First-principles data

Crystal & Space group & Theory & Result & measured \\
\hline
triclinic BiMoS$_{3}$ & P1 & r²SCAN+rVV10 & density 5.88 g/cm³; energy above competing phases 42 meV/atom; cohesive energy 4.26 eV/atom; states at Fermi level 0.03 per eV per atom & - \\
SnVO3F & Pnma & r²SCAN+rVV10 & density 4.46 g/cm³; energy above competing phases 227 meV/atom; cohesive energy 5.23 eV/atom & - \\
triclinic GaTiO$_{2}$(AsO$_{4}$) & P$\bar{1}$ & r²SCAN+rVV10 & density 4.69 g/cm³; energy above competing phases 72 meV/atom; cohesive energy 5.31 eV/atom & - \\
hexagonal SrY$_{2}$BiSe$_{6}$ & P6$_{3}$/mcm & r2SCAN & density 4.84 g/cm³; energy above competing phases 119 meV/atom; cohesive energy 4.33 eV/atom; states at Fermi level 0.49 per eV per atom & - \\
rhombohedral MnFe$_{2}$IrO$_{6}$ & R3 & r²SCAN+U & density 7.18 g/cm³; energy above competing phases 91 meV/atom; states at Fermi level 0.30 per eV per atom & - \\
trigonal Fe$_{2}$AlSn & P$\bar{3}$m1 & r2SCAN & density 6.60 g/cm³; energy above competing phases 61 meV/atom; cohesive energy 4.15 eV/atom; states at Fermi level 0.41 per eV per atom & - \\
monoclinic Sc$_{2}$MnAlB$_{2}$ & Cm & r2SCAN & density 3.67 g/cm³; energy above competing phases 199 meV/atom; cohesive energy 5.00 eV/atom; states at Fermi level 0.50 per eV per atom & - \\
monoclinic TiCu$_{3}$P$_{2}$ & P2$_{1}$/c & r²SCAN+rVV10 & density 6.37 g/cm³; energy above competing phases 109 meV/atom; cohesive energy 4.47 eV/atom; states at Fermi level 0.35 per eV per atom & - \\
Li7O3 & P2/m & r2SCAN & density 1.68 g/cm³; energy above competing phases 21 meV/atom; cohesive energy 3.72 eV/atom; states at Fermi level 0.05 per eV per atom & - \\
α-LiAlH4 & P21/c & r2SCAN & density 0.94 g/cm³; energy above competing phases 28 meV/atom; cohesive energy 2.62 eV/atom & density 0.917 g/cm³ (relative density), cohesive energy 1472.7 kJ/mol (298.15 K, atomisation enthalpy at 298 K) \\
hexagonal cadmium monoxide & P6$_{3}$/mmc & r2SCAN & density 6.96 g/cm³; cohesive energy 3.16 eV/atom & CdO (Fm-3m): cohesive energy 148 kcal/mol, or 3.21 eV per atom (six-coordinate structure); CdO (rock-salt, Fm-3m): density 8.15 g/cm³ \\
GaReI6 & P-1 & r²SCAN+rVV10 & density 4.97 g/cm³; energy above competing phases 33 meV/atom; cohesive energy 2.74 eV/atom & - \\
monoclinic AlSnO$_{2}$ & P2$_{1}$/c & r²SCAN+rVV10 & density 5.40 g/cm³; energy above competing phases 57 meV/atom; cohesive energy 5.64 eV/atom; states at Fermi level 0.04 per eV per atom & - \\
orthorhombic Ru$_{6}$Si & Cmcm & r2SCAN & density 11.38 g/cm³; energy above competing phases 40 meV/atom; cohesive energy 6.21 eV/atom; states at Fermi level 0.56 per eV per atom & - \\
cubic Ca$_{3}$CdSe$_{4}$ & Pm$\bar{3}$m & r²SCAN+rVV10 & density 4.55 g/cm³; energy above competing phases 36 meV/atom; cohesive energy 4.25 eV/atom & - \\
CuCoSc2O5 & P3m1 & r²SCAN+U+rVV10 & density 4.64 g/cm³; energy above competing phases 125 meV/atom & - \\